r2SCAN+U predicts that TlAgPuCl₅ in C2/c has a volume of 30.9 Å³ per atom.
r²SCAN predicts that BaNi4In6 in I-42m has a volume of 20.2 Å³ per atom.
r2SCAN+rVV10 predicts that Hg3BrF in Imm2 has a volume of 26.6 Å³ per atom.
r2SCAN+rVV10 gives Ra2NiSb2 in C2/m a volume of 34.3 Å³ per atom.